optB88-vdW gives monoclinic BaSr3Pd4Te4 in C2 (remark: doubtful: it includes the strain energy of another functional's geometry) a formation energy per atom of -1.21 eV atom⁻¹.

MACE-MPA-0 (machine-learned potential) gives PtCo2NiIrAl5 in Cm a formation energy per atom of -0.74 eV atom⁻¹.

SCAN+rVV10 predicts that a 2D form of monoclinic PtTa2S6 in C2/m (1L) (remark: doubtful: it includes the strain energy of another functional's geometry) has a formation energy per atom of -0.95 eV atom⁻¹.

HSE06 gives hexagonal BaSrMg12Zn8 in P-6m2 a formation energy per atom of -0.12 eV atom⁻¹.

vdW-DF3-opt2 predicts that tetragonal Pd2Te in I4/mmm has a formation energy per atom of -0.22 eV atom⁻¹.

PBEsol gives orthorhombic Ni3Al2 in Fdd2 a formation energy per atom of -0.53 eV atom⁻¹.

r2SCAN gives monoclinic Hg3Zn2Se2Te3 in Cm a formation energy per atom of -0.38 eV atom⁻¹.

r2SCAN predicts that trigonal thallium aluminum molybdate in P-3m1 has a formation energy per atom of -2.25 eV atom⁻¹.

r2SCAN gives Pb5HgTe6 in C2/m a formation energy per atom of -0.41 eV atom⁻¹.

r²SCAN+rVV10 predicts that orthorhombic CoAg2Cu in Pmm2 (remark: doubtful: it includes the strain energy of another functional's geometry) has a formation energy per atom of 0.33 eV atom⁻¹.

MACE-MPA-0 (machine-learned potential) gives tetragonal ZrTi2V2N5 in I4/mmm a formation energy per atom of -1.44 eV atom⁻¹.

r²SCAN+rVV10 gives γ2-Mn5Al8 in R3m a formation energy per atom of -0.18 eV atom⁻¹. As measured, Mn5Al8 (R3m) has a formation enthalpy of -40.8 kcal/mol (298 K).

r²SCAN+rVV10 predicts that monoclinic YAgSSe in P21 (remark: doubtful: it includes the strain energy of another functional's geometry) has a formation energy per atom of -1.53 eV atom⁻¹.

rVV10 gives a 2D form of monoclinic Ta2WS5Se in Cm (1L) a formation energy per atom of -0.89 eV atom⁻¹.

r²SCAN+SOC predicts that tetragonal BaCa2Mg in P4/mmm has a formation energy per atom of -0.01 eV atom⁻¹.

r²SCAN+SOC gives hexagonal IrRhZn4Si2 in P-6m2 (remark: doubtful: it includes the strain energy of another functional's geometry) a formation energy per atom of -0.43 eV atom⁻¹.

r²SCAN+SOC predicts that monoclinic Au4Ag2CdSn2 in Cm (remark: doubtful: it includes the strain energy of another functional's geometry) has a formation energy per atom of -0.05 eV atom⁻¹.

PBEsol gives tetragonal Y2Cu8AlGa3 in P-4m2 a formation energy per atom of -0.31 eV atom⁻¹.

MACE-MPA-0+D3(BJ) (machine-learned potential) gives In2Ga2AlAs3Sb2 in Cm a formation energy per atom of -0.17 eV atom⁻¹.

LDA predicts that hexagonal TiCoSi in P-62m (remark: doubtful: it includes the strain energy of another functional's geometry) has a formation energy per atom of -0.88 eV atom⁻¹.

BEEF-vdW predicts that SrPdSb in P63/mmc (remark: doubtful: it includes the strain energy of another functional's geometry) has a formation energy per atom of -0.88 eV atom⁻¹.

MACE-MPA-0 (machine-learned potential) gives hexagonal Ti3Ni in P63/mmc a formation energy per atom of -0.08 eV atom⁻¹.

LDA predicts that tetragonal BeAg2I4 in I-42m (remark: doubtful: it includes the strain energy of another functional's geometry) has a formation energy per atom of -0.58 eV atom⁻¹.

LDA gives tetragonal Sc2TiNbGe2 in P-4m2 (remark: doubtful: it includes the strain energy of another functional's geometry) a formation energy per atom of -0.74 eV atom⁻¹.